Simulation summary

compound & method & remark & hopping diffusion barrier in the easiest direction [eV] & barrier for exchange with a surface atom [eV] \\
\hline
a single Mo adatom on W(110) with Mg in a quarter of its top layer & RPBE & not checked against measurements; the added element's arrangement is assumed & 2.139 & 2.173 \\